TaW2Ga in P4/mmm | DFT-PBEsol | formation energy per atom 0.1 eV atom⁻¹
Na2CaSbH in P4/mmm, #123 | vdW-DF2 | wavenumber of the lowest-lying optical phonon at the Brillouin zone centre (negative if imaginary) 88.14 cm^-1
Mo4AlSnC2 in P-6m2, #187 | DFT-PBEsol | ρ(300 K) 38 μΩ cm
CsK2Ag3Sb2 in R-3m, on the lattice of RbK2Ag3Sb2 | DFT-PBEsol (remark: doubtful) | ε_s 13